First-principles data

Crystal, Space group, experiment, Theory, Result
MnCoGe, "Pnma, #62", saturation moment per atom = 1.29 μB (TiNiSi type), r2SCAN, magnetization 1.20 T; absolute value of the spin polarization at EF 85 %
SbN₂S₂Cl₅, "C2/m, #12", -, r2SCAN+D4, cell volume per atom 29.3 Å³/atom